DFT results

Mg2Cd5S5Se2 [Cm, #8], V_{Cd} (q = 0) center (site 5 of 5), 28-atom cell | r2SCAN | average outward breathing displacement of the defect's nearest neighbours -0.134 angstrom | maximum atomic displacement in the host lattice 0.291 angstrom
WMoSe2Te2 [Pmm2, #25], V_{Te} (q = 0) center (next to 3 Mo), 24-atom cell | r2SCAN+rVV10 | average outward breathing displacement of the defect's nearest neighbours -0.074 angstrom | maximum atomic displacement in the host lattice 0.106 angstrom
Ba2ZrTiO6 [P4mm, #99], V_{O} (q = 0) center (next to 1 Ti and 1 Zr), 30-atom cell | r2SCAN | average outward breathing displacement of the defect's nearest neighbours 0.120 angstrom | maximum atomic displacement in the host lattice 0.135 angstrom
Mo5Cr3N8 [Pmm2, #25], V_{Cr} (q = 0) center (site 2 of 2), 32-atom cell | r2SCAN | average outward breathing displacement of the defect's nearest neighbours 0.095 angstrom | maximum atomic displacement in the host lattice 0.115 angstrom
In3PSb2 [P3m1], neutral P-on-In antisite (site 4 of 6), 36-atom cell | r2SCAN | average outward breathing displacement of the defect's nearest neighbours -0.109 angstrom | maximum atomic displacement in the host lattice 0.349 angstrom
Zr2TaRh [P4/mmm, #123], Rh_{Zr} (q = 0) center, 32-atom cell | r2SCAN | average outward breathing displacement of the defect's nearest neighbours -0.019 angstrom | maximum atomic displacement in the host lattice 0.281 angstrom
HfTi2N3 [P-1, #2], V_{Ti} (q = 0) center (site 2 of 2), 24-atom cell | r2SCAN | average outward breathing displacement of the defect's nearest neighbours 0.092 angstrom | maximum atomic displacement in the host lattice 0.124 angstrom
Ti4CrPd3 [P4/mmm], neutral Pd vacancy (13-fold site), 32-atom cell | r2SCAN | average outward breathing displacement of the defect's nearest neighbours -0.047 angstrom | maximum atomic displacement in the host lattice 0.215 angstrom
Ti2SnN [P6_3/mmc, #194], V_{Ti} (q = 0) center, 32-atom cell | r2SCAN | average outward breathing displacement of the defect's nearest neighbours 0.087 angstrom | maximum atomic displacement in the host lattice 0.114 angstrom
AuCu5Sn4 [P1, #1], V_{Cu} (q = 0) center (next to 2 Au, 3 Cu and 5 Sn), 30-atom cell | r2SCAN | average outward breathing displacement of the defect's nearest neighbours -0.078 angstrom | maximum atomic displacement in the host lattice 0.260 angstrom
Li5CuO4 [C2/m, #12], V_{Li} (q = 0) center (site 2 of 3), 40-atom cell | r2SCAN | average outward breathing displacement of the defect's nearest neighbours 0.172 angstrom | maximum atomic displacement in the host lattice 0.266 angstrom
Sc2S [P6_3mc, #186], V_{Sc} (q = 0) center (site 1 of 2), 24-atom cell | r2SCAN | average outward breathing displacement of the defect's nearest neighbours -0.066 angstrom | maximum atomic displacement in the host lattice 0.076 angstrom
Li6AsSb [P-6m2], neutral Li vacancy (next to 3 Sb), 24-atom cell | PBEsol | average outward breathing displacement of the defect's nearest neighbours -0.099 angstrom | maximum atomic displacement in the host lattice 0.099 angstrom
ZrFe4Al8 [I4/mmm, #139], V_{Al} (q = 0) center (14-fold site), 26-atom cell | PBEsol | average outward breathing displacement of the defect's nearest neighbours -0.020 angstrom | maximum atomic displacement in the host lattice 0.169 angstrom
Mg2Zn3S4Se [Imm2, #44], Zn_{S} (q = 0) center (site 4 of 4), 30-atom cell | r2SCAN | average outward breathing displacement of the defect's nearest neighbours 0.043 angstrom | maximum atomic displacement in the host lattice 0.527 angstrom
Hf2TiVO8 [Pmmm, #47], Ti_{Hf} (q = 0) center (site 2 of 2), 36-atom cell | r2SCAN | average outward breathing displacement of the defect's nearest neighbours -0.081 angstrom | maximum atomic displacement in the host lattice 0.105 angstrom
Au4Ag3Al [P4/mmm], neutral Ag vacancy (site 1 of 2), 32-atom cell | r2SCAN | average outward breathing displacement of the defect's nearest neighbours -0.049 angstrom | maximum atomic displacement in the host lattice 0.074 angstrom
BaMg2AgGa [I4mm, #107], Ag_{Ga} (q = 0) center, 25-atom cell | r2SCAN | average outward breathing displacement of the defect's nearest neighbours 0.083 angstrom | maximum atomic displacement in the host lattice 0.097 angstrom
BaAgAlGe2 [I-4m2], neutral Al-on-Ag antisite, 25-atom cell | r2SCAN | average outward breathing displacement of the defect's nearest neighbours -0.118 angstrom | maximum atomic displacement in the host lattice 0.183 angstrom
ZrMnPt2 [P4/mmm, #123], V_{Mn} (q = 0) center, 32-atom cell | r2SCAN | average outward breathing displacement of the defect's nearest neighbours -0.033 angstrom | maximum atomic displacement in the host lattice 0.186 angstrom
ScTiMn4 [F-43m, #216], Sc_{Ti} (q = 0) center, 24-atom cell | r2SCAN (remark: doubtful) | average outward breathing displacement of the defect's nearest neighbours 0.018 angstrom | maximum atomic displacement in the host lattice 0.022 angstrom
Re3P4 [P-1, #2], V_{P} (q = 0) center (next to 1 P and 4 Re), 35-atom cell | r2SCAN | average outward breathing displacement of the defect's nearest neighbours 0.025 angstrom | maximum atomic displacement in the host lattice 0.148 angstrom
MnFe2Sn [R-3m, #166], Sn_{Fe} (q = 0) center, 32-atom cell | PBEsol (remark: doubtful) | average outward breathing displacement of the defect's nearest neighbours 0.057 angstrom | maximum atomic displacement in the host lattice 0.288 angstrom
Pd5Au2Ag [Pbam, #55], Ag_{Au} (q = 0) center, 32-atom cell | r2SCAN | average outward breathing displacement of the defect's nearest neighbours -0.001 angstrom | maximum atomic displacement in the host lattice 0.011 angstrom
MgZr3Pt2PdIn2 [Cm], neutral Zr vacancy (13-fold site), 27-atom cell | r2SCAN | average outward breathing displacement of the defect's nearest neighbours -0.019 angstrom | maximum atomic displacement in the host lattice 0.714 angstrom
Sr2CaPt8Pd [C2/m, #12], V_{Pt} (q = 0) center (7-fold site), 36-atom cell | r2SCAN | average outward breathing displacement of the defect's nearest neighbours -0.029 angstrom | maximum atomic displacement in the host lattice 0.208 angstrom
Y5Rh2Pt [Fmmm], neutral Y-on-Rh antisite, 32-atom cell | r2SCAN | average outward breathing displacement of the defect's nearest neighbours 0.172 angstrom | maximum atomic displacement in the host lattice 0.247 angstrom
ThOsSi3 [I4mm], neutral Th-on-Os antisite, 25-atom cell | r2SCAN | average outward breathing displacement of the defect's nearest neighbours 0.244 angstrom | maximum atomic displacement in the host lattice 1.528 angstrom
Au3SnSb2 [I4/mmm, #139], Sb_{Au} (q = 0) center (next to 5 Sb and 1 Sn), 30-atom cell | r2SCAN | average outward breathing displacement of the defect's nearest neighbours 0.134 angstrom | maximum atomic displacement in the host lattice 0.187 angstrom
Au4Cu3In [C2/m, #12], Cu_{In} (q = 0) center, 32-atom cell | r2SCAN | average outward breathing displacement of the defect's nearest neighbours -0.075 angstrom | maximum atomic displacement in the host lattice 0.105 angstrom
Y3Sc4AlN8 [P2, #3], Sc_{Y} (q = 0) center (site 3 of 3), 32-atom cell | r2SCAN | average outward breathing displacement of the defect's nearest neighbours -0.058 angstrom | maximum atomic displacement in the host lattice 0.066 angstrom
BaMg6Ga4 [P-6m2, #187], V_{Mg} (q = 0) center (11-fold site), 33-atom cell | r2SCAN | average outward breathing displacement of the defect's nearest neighbours -0.047 angstrom | maximum atomic displacement in the host lattice 0.096 angstrom